Simulation summary

Compound, Symmetry, Theory, Modulus of rigidity [GPa], Modulus of elasticity in tension [GPa]
AgPN2, I-42d, r2SCAN meta-GGA, 89, 231
Nd₃Pt₂, "R3̄, #148", r2SCAN meta-GGA, 13, 37
Ga₃InS₅, "P1, #1", r2SCAN+rVV10, 18, 44
Al₆BeCo₂O₁₂, "R3̄m, #166", r2SCAN+U, 116, 295
Ga₅HfZn, "P4/mmm, #123", r2SCAN meta-GGA, 36, 95
La₃RhTe₃, "I4₁32, #214", r2SCAN+rVV10, 16, 43
AlCoNb, "Cmcm, #63", GGA-PBEsol, 95, 247
KSb₂Sc₂, "I4/mmm, #139", r2SCAN+rVV10, 11, 28
CsRuIr2As3, C2/m, r2SCAN meta-GGA, 24, 59
B₂FeY, "Pnma, #62", r2SCAN meta-GGA, 113, 265
C₄HfWZr₂, "P6₃mc, #186", r2SCAN meta-GGA, 196, 473
Y4Zr5W2C8, C2/m, r2SCAN meta-GGA, 93, 230
Co₈Ga₇Ge₅, "P3m1, #156", r2SCAN meta-GGA, 79, 205
Rb3BiSe3, R3m, r2SCAN+rVV10, 7, 18
O₂PtSc, "R3̄m, #166", r2SCAN meta-GGA, 62, 167
AlBeO₅ScZn, "Pc, #7", r2SCAN meta-GGA, 89, 232
La2NiRuGe2, P-4m2, r2SCAN meta-GGA, 30, 78
As₂GaIn, "Pmn2₁, #31", r2SCAN+rVV10, 36, 90
Ta3Co4Si4, Immm, r2SCAN meta-GGA, 144, 360
F₄La₃LiO₈Ta₂, "C2/c, #15", r2SCAN meta-GGA, 45, 120
lithium dihydrogen arsenate, "C2, #5", r2SCAN+D4, 17, 43
Li2CdGeO4, I-42m, r2SCAN meta-GGA, 36, 94
N₈Ti₇Zr, "Fm3̄m, #225", r2SCAN meta-GGA, 190, 468
In₂SbTe, "P4/mmm, #123", r2SCAN+rVV10, 29, 75
As₅B₄Ga, "I4̄m2, #119", r2SCAN+rVV10, 105, 245
NbCrSi, P-62m, r2SCAN meta-GGA, 113, 279
Ca2Ti5O9, Pmm2, r2SCAN+U, 73, 188
KS₆Ta₃, "P6̄2m, #189", r2SCAN meta-GGA, 24, 61
half-Heusler GePtTi, -, r2SCAN meta-GGA, 67, 178
D024 HfPt₃, "P6₃/mmc, #194", r2SCAN meta-GGA, 114, 296
Pd₉Si₂Zn₉, "P2/m, #10", r2SCAN meta-GGA, 48, 130
Ni3Ga3Bi, P-3m1, r2SCAN meta-GGA, 29, 77